Relaxed structures from a DFT study of (CH3)3CNH2 adsorbed on Ru(0001) precovered with 1.3 dmpd per nm²

They can include metastable forms and reference structures, such as a clean host or a free molecule. Learned potentials proposed many of the starting structures, and made any amorphous part.

A slab (C18H33NRu100), relaxed in rev-vdW-DF2 with the first 50 atoms held:
152
Lattice="13.5531 0 0 -6.7765 11.7373 0 0 0 25" pbc="T T F"
Ru 0 1.565 6
Ru 2.711 1.565 6
Ru 5.421 1.565 6
Ru 8.132 1.565 6
Ru 10.842 1.565 6
Ru -1.355 3.912 6
Ru 1.355 3.912 6
Ru 4.066 3.912 6
Ru 6.777 3.912 6
Ru 9.487 3.912 6
Ru -2.711 6.26 6
Ru 0 6.26 6
Ru 2.711 6.26 6
Ru 5.421 6.26 6
Ru 8.132 6.26 6
Ru -4.066 8.607 6
Ru -1.355 8.607 6
Ru 1.355 8.607 6
Ru 4.066 8.607 6
Ru 6.776 8.607 6
Ru -5.421 10.955 6
Ru -2.711 10.955 6
Ru 0 10.955 6
Ru 2.711 10.955 6
Ru 5.421 10.955 6
Ru 1.355 0.782 8.138
Ru 4.066 0.782 8.138
Ru 6.777 0.782 8.138
Ru 9.487 0.782 8.138
Ru 12.198 0.782 8.138
Ru 0 3.13 8.138
Ru 2.711 3.13 8.138
Ru 5.421 3.13 8.138
Ru 8.132 3.13 8.138
Ru 10.843 3.13 8.138
Ru -1.355 5.477 8.138
Ru 1.355 5.477 8.138
Ru 4.066 5.477 8.138
Ru 6.777 5.477 8.138
Ru 9.487 5.477 8.138
Ru -2.711 7.825 8.138
Ru 0 7.825 8.138
Ru 2.711 7.825 8.138
Ru 5.421 7.825 8.138
Ru 8.132 7.825 8.138
Ru -4.066 10.172 8.138
Ru -1.355 10.172 8.138
Ru 1.355 10.172 8.138
Ru 4.066 10.172 8.138
Ru 6.777 10.172 8.138
Ru 1.363 3.912 10.226
Ru -2.709 6.264 10.248
Ru 5.425 10.967 10.231
Ru -0.002 1.571 10.281
Ru 2.711 1.566 10.284
Ru 5.418 1.559 10.276
Ru 8.129 1.565 10.279
Ru 10.844 1.565 10.273
Ru -1.345 3.912 10.264
Ru 4.062 3.899 10.271
Ru 6.775 3.909 10.272
Ru 9.491 3.914 10.28
Ru -0.014 6.252 10.279
Ru 2.716 6.272 10.29
Ru 5.426 6.253 10.25
Ru 8.121 6.256 10.279
Ru -4.071 8.608 10.278
Ru -1.359 8.604 10.281
Ru 1.35 8.603 10.275
Ru 4.064 8.617 10.266
Ru 6.763 8.601 10.279
Ru -5.41 10.957 10.274
Ru -2.711 10.952 10.271
Ru -0.004 10.959 10.272
Ru 2.713 10.953 10.269
Ru 1.351 0.774 12.316
Ru 6.812 0.793 12.326
Ru 9.457 0.801 12.329
Ru 12.188 0.783 12.336
Ru 2.725 3.131 12.338
Ru 5.429 3.106 12.316
Ru 8.133 3.127 12.333
Ru 10.819 3.091 12.348
Ru 1.366 5.492 12.337
Ru 2.665 7.831 12.346
Ru 0.035 7.853 12.333
Ru 8.136 7.859 12.319
Ru -4.081 10.148 12.325
Ru -1.337 10.15 12.325
Ru 1.324 10.182 12.325
Ru 6.803 10.182 12.345
Ru 4.068 0.756 12.415
Ru 0.012 3.098 12.435
Ru 4.071 5.442 12.36
Ru 6.806 5.435 12.365
Ru 9.448 5.481 12.36
Ru -2.725 7.859 12.365
Ru 4.045 10.194 12.421
Ru -1.375 5.512 12.475
Ru 5.44 7.79 12.465
C 1.115 4.011 14.134
C 5.382 6.222 14.089
C -2.766 6.266 14.093
C 5.327 10.706 14.153
H 1.236 5.142 14.265
H 4.39 5.683 14.319
H 9.84 5.673 14.344
H 6.362 10.254 14.29
C -1.39 4.245 14.377
H -2.918 7.325 14.445
C 4.28 8.417 14.353
C -0.169 3.446 14.547
H 11.224 3.651 14.521
H 6.216 5.573 14.466
H 3.297 7.891 14.486
C 4.188 9.87 14.53
H 2.007 3.531 14.586
C -1.514 5.673 14.585
C 5.458 7.603 14.582
H 5.326 11.719 14.592
N 4.155 0.949 14.661
H 5.004 1.529 14.737
H 3.368 1.596 14.796
H -1.436 10.187 14.753
H -3.943 10.266 14.804
H -0.531 7.508 15.171
H 7.53 7.578 15.2
H 0.575 1.563 15.317
H 2.163 9.903 15.286
H 2.967 11.491 15.287
H 12.377 1.823 15.548
C -0.194 2.319 15.546
C -0.676 6.479 15.543
C 3.126 10.414 15.454
C 6.554 7.941 15.563
H -0.462 11.39 15.637
H 0.312 6.04 15.727
C -1.392 10.801 15.675
C -3.899 10.861 15.736
H 6.639 9.016 15.761
H -4.8 11.496 15.769
C -2.622 11.694 15.792
H -1.199 6.538 16.516
H 6.341 7.442 16.526
H -1.34 10.112 16.532
H 3.416 10.259 16.512
H -0.015 2.704 16.569
H -3.933 10.163 16.587
C 4.206 0.756 17.104
H 3.331 1.42 17.193
H 5.117 1.372 17.152
H 4.206 0.078 17.97

A slab (C18H33NRu100), relaxed in rev-vdW-DF2 with the first 50 atoms held:
152
Lattice="13.5531 0 0 -6.7765 11.7373 0 0 0 25" pbc="T T F"
Ru 0 1.565 6
Ru 2.711 1.565 6
Ru 5.421 1.565 6
Ru 8.132 1.565 6
Ru 10.842 1.565 6
Ru -1.355 3.912 6
Ru 1.355 3.912 6
Ru 4.066 3.912 6
Ru 6.777 3.912 6
Ru 9.487 3.912 6
Ru -2.711 6.26 6
Ru 0 6.26 6
Ru 2.711 6.26 6
Ru 5.421 6.26 6
Ru 8.132 6.26 6
Ru -4.066 8.607 6
Ru -1.355 8.607 6
Ru 1.355 8.607 6
Ru 4.066 8.607 6
Ru 6.776 8.607 6
Ru -5.421 10.955 6
Ru -2.711 10.955 6
Ru 0 10.955 6
Ru 2.711 10.955 6
Ru 5.421 10.955 6
Ru 1.355 0.782 8.138
Ru 4.066 0.782 8.138
Ru 6.777 0.782 8.138
Ru 9.487 0.782 8.138
Ru 12.198 0.782 8.138
Ru 0 3.13 8.138
Ru 2.711 3.13 8.138
Ru 5.421 3.13 8.138
Ru 8.132 3.13 8.138
Ru 10.843 3.13 8.138
Ru -1.355 5.477 8.138
Ru 1.355 5.477 8.138
Ru 4.066 5.477 8.138
Ru 6.777 5.477 8.138
Ru 9.487 5.477 8.138
Ru -2.711 7.825 8.138
Ru 0 7.825 8.138
Ru 2.711 7.825 8.138
Ru 5.421 7.825 8.138
Ru 8.132 7.825 8.138
Ru -4.066 10.172 8.138
Ru -1.355 10.172 8.138
Ru 1.355 10.172 8.138
Ru 4.066 10.172 8.138
Ru 6.777 10.172 8.138
Ru -0.001 1.562 10.277
Ru 2.714 1.557 10.281
Ru 5.417 1.559 10.287
Ru 8.129 1.56 10.277
Ru 10.84 1.567 10.27
Ru -1.363 3.906 10.261
Ru 1.368 3.911 10.268
Ru 4.069 3.908 10.263
Ru 6.774 3.911 10.273
Ru 9.489 3.918 10.25
Ru -2.714 6.249 10.269
Ru 0.001 6.257 10.27
Ru 2.721 6.265 10.287
Ru 5.427 6.269 10.272
Ru 8.131 6.261 10.285
Ru -4.066 8.607 10.284
Ru -1.349 8.599 10.267
Ru 1.36 8.609 10.29
Ru 4.061 8.604 10.259
Ru 6.776 8.607 10.271
Ru -5.416 10.958 10.27
Ru -2.71 10.95 10.274
Ru -0.001 10.956 10.27
Ru 2.709 10.959 10.276
Ru 5.418 10.96 10.276
Ru 1.329 0.791 12.325
Ru 6.77 0.763 12.325
Ru 12.235 0.786 12.327
Ru 0.042 3.113 12.346
Ru 2.696 3.12 12.322
Ru 5.442 3.114 12.333
Ru 1.367 5.473 12.336
Ru 6.807 5.456 12.35
Ru 9.466 5.516 12.347
Ru -2.716 7.843 12.327
Ru 8.186 7.82 12.331
Ru 0.012 7.859 12.332
Ru -4.071 10.144 12.327
Ru -1.336 10.145 12.33
Ru 1.347 10.175 12.338
Ru 4.057 0.756 12.419
Ru 9.452 0.758 12.359
Ru 8.124 3.091 12.358
Ru 10.845 3.082 12.437
Ru 4.061 5.439 12.431
Ru -1.33 5.492 12.408
Ru 2.667 7.836 12.357
Ru 5.469 7.852 12.445
Ru 4.071 10.207 12.36
Ru 6.78 10.207 12.36
C 9.438 2.427 14.129
C 5.374 9.408 14.125
C -0.227 4.687 14.176
C 5.392 4.907 14.158
H -0.104 3.573 14.323
C 10.818 4.484 14.349
H 6.425 5.371 14.289
H 8.5 3.041 14.355
C 4.312 7.183 14.367
H 4.377 9.905 14.366
H 9.873 5.073 14.489
C -1.518 5.272 14.529
H 3.329 7.697 14.522
H 6.19 10.057 14.525
H 9.292 1.407 14.553
C 10.698 3.053 14.559
H 5.42 3.9 14.619
H 0.647 5.201 14.611
C 4.252 5.73 14.552
C 5.486 8.008 14.563
N 4.087 0.954 14.659
H 4.984 1.451 14.759
H 3.351 1.667 14.765
H -1.74 10.104 14.78
H -4.228 10.39 14.785
H 11.698 1.244 15.193
H -2.494 7.073 15.222
H -0.716 7.165 15.212
H 7.568 8.055 15.154
H 2.965 4.145 15.289
C -1.571 6.497 15.407
C 11.532 2.275 15.548
C 3.258 5.178 15.542
C 6.599 7.682 15.529
H 2.35 5.799 15.57
H 6.702 6.61 15.731
C -1.669 10.703 15.709
C -4.163 11.007 15.702
H -0.686 11.2 15.714
H -4.995 11.729 15.674
H -1.044 2.728 15.751
C -2.812 11.709 15.793
H 10.987 2.22 16.509
H -1.555 6.208 16.476
H 6.393 8.182 16.494
H 3.692 5.18 16.56
H -1.715 10.005 16.559
H -4.302 10.34 16.568
C 4.057 0.771 17.102
H 5.019 1.303 17.17
H 3.244 1.512 17.168
H 3.977 0.101 17.971

A slab (C18H33NRu100), relaxed in rev-vdW-DF2 with the first 50 atoms held:
152
Lattice="13.5531 0 0 -6.7765 11.7373 0 0 0 25" pbc="T T F"
Ru 0 1.565 6
Ru 2.711 1.565 6
Ru 5.421 1.565 6
Ru 8.132 1.565 6
Ru 10.842 1.565 6
Ru -1.355 3.912 6
Ru 1.355 3.912 6
Ru 4.066 3.912 6
Ru 6.777 3.912 6
Ru 9.487 3.912 6
Ru -2.711 6.26 6
Ru 0 6.26 6
Ru 2.711 6.26 6
Ru 5.421 6.26 6
Ru 8.132 6.26 6
Ru -4.066 8.607 6
Ru -1.355 8.607 6
Ru 1.355 8.607 6
Ru 4.066 8.607 6
Ru 6.776 8.607 6
Ru -5.421 10.955 6
Ru -2.711 10.955 6
Ru 0 10.955 6
Ru 2.711 10.955 6
Ru 5.421 10.955 6
Ru 1.355 0.782 8.138
Ru 4.066 0.782 8.138
Ru 6.777 0.782 8.138
Ru 9.487 0.782 8.138
Ru 12.198 0.782 8.138
Ru 0 3.13 8.138
Ru 2.711 3.13 8.138
Ru 5.421 3.13 8.138
Ru 8.132 3.13 8.138
Ru 10.843 3.13 8.138
Ru -1.355 5.477 8.138
Ru 1.355 5.477 8.138
Ru 4.066 5.477 8.138
Ru 6.777 5.477 8.138
Ru 9.487 5.477 8.138
Ru -2.711 7.825 8.138
Ru 0 7.825 8.138
Ru 2.711 7.825 8.138
Ru 5.421 7.825 8.138
Ru 8.132 7.825 8.138
Ru -4.066 10.172 8.138
Ru -1.355 10.172 8.138
Ru 1.355 10.172 8.138
Ru 4.066 10.172 8.138
Ru 6.777 10.172 8.138
Ru 6.785 8.608 10.234
Ru 0.002 1.563 10.273
Ru 2.704 1.562 10.274
Ru 5.415 1.565 10.281
Ru 8.124 1.566 10.271
Ru 10.837 1.567 10.277
Ru -1.362 3.924 10.267
Ru 1.347 3.92 10.275
Ru 4.068 3.905 10.275
Ru 6.779 3.91 10.28
Ru 9.489 3.917 10.274
Ru -2.706 6.261 10.271
Ru 0.004 6.254 10.257
Ru 2.708 6.25 10.286
Ru 5.418 6.259 10.265
Ru 8.132 6.264 10.274
Ru -4.069 8.605 10.285
Ru -1.354 8.614 10.273
Ru 1.362 8.61 10.281
Ru 4.075 8.593 10.255
Ru 2.708 10.944 10.278
Ru -5.412 10.962 10.275
Ru -2.715 10.954 10.273
Ru -0.007 10.957 10.252
Ru 5.418 10.951 10.295
Ru 1.357 0.761 12.323
Ru 6.79 0.811 12.314
Ru 9.455 0.8 12.324
Ru 12.204 0.777 12.337
Ru 2.724 3.14 12.32
Ru 5.436 3.149 12.331
Ru 8.132 3.137 12.341
Ru 4.062 5.433 12.334
Ru 6.784 5.447 12.331
Ru 1.405 5.469 12.35
Ru 9.436 5.479 12.331
Ru 8.147 7.808 12.338
Ru -0.018 7.859 12.349
Ru -4.058 10.159 12.327
Ru -1.352 10.19 12.319
Ru 4.057 0.773 12.422
Ru 0.002 3.1 12.414
Ru 10.806 3.106 12.357
Ru -1.396 5.509 12.445
Ru 2.701 7.801 12.355
Ru 5.449 7.79 12.418
Ru -2.719 7.851 12.352
Ru 1.346 10.202 12.384
Ru 4.021 10.204 12.414
Ru 6.795 10.186 12.361
C -1.283 7.06 14.136
C -1.288 2.553 14.168
C 6.392 8.738 14.199
C 3.84 8.836 14.205
H 11.232 3.002 14.315
H 2.958 8.095 14.282
H 6.47 9.871 14.302
C -0.211 4.834 14.36
H -0.282 7.558 14.362
C -0.145 3.384 14.534
H 0.774 5.351 14.501
H -2.096 7.7 14.548
C 5.104 8.132 14.502
C 3.404 10.174 14.547
C 1.929 10.393 14.462
H 12.271 1.542 14.615
C -1.383 5.659 14.57
N 4.103 0.967 14.663
H 7.259 8.263 14.688
H -3.888 10.203 14.739
H -1.374 10.293 14.707
H 3.302 1.595 14.802
H 4.938 1.562 14.765
H 1.642 11.373 14.872
H 1.339 9.601 14.962
H 10.094 5.707 15.176
H 4.177 6.322 15.247
H 1.053 1.745 15.255
H 1.876 3.34 15.293
C 0.913 2.822 15.448
H 5.949 6.347 15.394
H 10.616 0.322 15.497
C -2.49 5.326 15.54
C 5.044 6.969 15.464
H 5.242 10.959 15.464
C 4.15 11.006 15.567
H 10.957 4.253 15.735
C -3.905 10.801 15.672
C -1.399 10.851 15.667
H -4.836 11.39 15.675
H -0.496 11.48 15.709
C -2.668 11.687 15.773
H 0.623 2.95 16.509
H -2.273 5.818 16.507
H 4.946 7.336 16.503
H -3.933 10.098 16.519
H -1.353 10.117 16.486
H 3.889 10.654 16.584
C 4.098 0.719 17.104
H 3.191 1.337 17.193
H 4.976 1.379 17.182
H 4.119 0.021 17.954

A slab (C18H33NRu100), relaxed in rev-vdW-DF2 with the first 50 atoms held:
152
Lattice="13.5531 0 0 -6.7765 11.7373 0 0 0 25" pbc="T T F"
Ru 0 1.565 6
Ru 2.711 1.565 6
Ru 5.421 1.565 6
Ru 8.132 1.565 6
Ru 10.842 1.565 6
Ru -1.355 3.912 6
Ru 1.355 3.912 6
Ru 4.066 3.912 6
Ru 6.777 3.912 6
Ru 9.487 3.912 6
Ru -2.711 6.26 6
Ru 0 6.26 6
Ru 2.711 6.26 6
Ru 5.421 6.26 6
Ru 8.132 6.26 6
Ru -4.066 8.607 6
Ru -1.355 8.607 6
Ru 1.355 8.607 6
Ru 4.066 8.607 6
Ru 6.776 8.607 6
Ru -5.421 10.955 6
Ru -2.711 10.955 6
Ru 0 10.955 6
Ru 2.711 10.955 6
Ru 5.421 10.955 6
Ru 1.355 0.782 8.138
Ru 4.066 0.782 8.138
Ru 6.777 0.782 8.138
Ru 9.487 0.782 8.138
Ru 12.198 0.782 8.138
Ru 0 3.13 8.138
Ru 2.711 3.13 8.138
Ru 5.421 3.13 8.138
Ru 8.132 3.13 8.138
Ru 10.843 3.13 8.138
Ru -1.355 5.477 8.138
Ru 1.355 5.477 8.138
Ru 4.066 5.477 8.138
Ru 6.777 5.477 8.138
Ru 9.487 5.477 8.138
Ru -2.711 7.825 8.138
Ru 0 7.825 8.138
Ru 2.711 7.825 8.138
Ru 5.421 7.825 8.138
Ru 8.132 7.825 8.138
Ru -4.066 10.172 8.138
Ru -1.355 10.172 8.138
Ru 1.355 10.172 8.138
Ru 4.066 10.172 8.138
Ru 6.777 10.172 8.138
Ru 4.072 3.92 10.23
Ru -2.705 10.953 10.245
Ru -0.01 1.566 10.265
Ru 2.717 1.573 10.263
Ru 5.41 1.556 10.274
Ru 8.127 1.557 10.275
Ru 10.842 1.56 10.267
Ru -1.363 3.913 10.279
Ru 1.357 3.901 10.273
Ru 6.785 3.917 10.275
Ru 9.482 3.914 10.265
Ru -2.704 6.252 10.253
Ru -0.004 6.259 10.287
Ru 2.714 6.255 10.268
Ru 5.418 6.266 10.293
Ru 8.127 6.262 10.272
Ru -4.066 8.605 10.276
Ru -1.347 8.608 10.277
Ru 1.356 8.602 10.278
Ru 4.062 8.608 10.275
Ru 6.768 8.603 10.283
Ru -0.004 10.945 10.275
Ru 5.422 10.948 10.272
Ru -5.423 10.951 10.285
Ru 2.714 10.952 10.285
Ru 1.305 0.783 12.342
Ru 6.798 0.763 12.323
Ru 12.238 0.758 12.331
Ru 0.003 3.117 12.323
Ru 5.449 3.129 12.34
Ru 8.097 3.101 12.344
Ru 1.324 5.477 12.328
Ru 4.055 5.473 12.347
Ru 6.762 5.464 12.318
Ru -2.705 7.809 12.344
Ru 0.017 7.824 12.339
Ru 2.684 7.816 12.33
Ru 8.145 7.853 12.348
Ru 1.35 10.173 12.335
Ru 4.062 10.185 12.333
Ru 6.794 10.187 12.326
Ru 9.477 0.745 12.351
Ru 2.694 3.144 12.434
Ru 10.848 3.086 12.416
Ru -1.297 5.469 12.352
Ru 9.438 5.496 12.443
Ru 5.393 7.831 12.41
Ru -1.315 10.133 12.363
Ru -4.088 10.166 12.357
Ru 4.099 0.744 12.473
C 9.531 2.508 14.148
C 4.041 3.688 14.115
C -3.953 7.003 14.134
C -2.738 10.923 14.096
H 8.507 2.979 14.299
H 5.087 3.243 14.263
C 10.653 4.764 14.348
H -2.936 7.485 14.34
H -3.736 10.414 14.339
C 2.992 1.401 14.381
H 2.007 0.892 14.533
C 2.918 2.857 14.548
C 10.688 3.313 14.534
H 4.045 4.712 14.548
H -1.907 5.263 14.499
H -1.906 10.257 14.453
C 4.162 0.568 14.582
H 9.508 1.489 14.589
C 9.492 5.603 14.568
H 8.813 7.663 14.563
N 5.564 7.796 14.658
H 6.498 8.223 14.737
H 4.011 10.102 14.733
H 5.704 6.787 14.802
H 2.817 7.887 14.793
H 7.396 5.362 15.092
H 6.239 0.46 15.168
H 11.915 1.674 15.242
H 1.67 4.455 15.318
H -0.897 3.291 15.388
C 5.288 0.888 15.531
C 11.713 2.734 15.47
H 1.01 2.812 15.53
C 1.932 3.409 15.542
C 8.398 5.249 15.548
C 4.584 9.835 15.644
H 5.568 10.326 15.576
H 5.431 1.965 15.682
C 3.343 7.657 15.739
H 3.42 6.561 15.827
C 4.713 8.323 15.783
H 8.482 4.218 15.915
H 8.457 5.921 16.424
H 5.069 0.44 16.518
H 11.363 2.808 16.518
H 4.039 10.25 16.506
H 2.35 3.359 16.566
H 2.715 8.026 16.564
C 5.427 7.974 17.099
H 6.423 8.443 17.142
H 5.551 6.884 17.201
H 4.845 8.332 17.961
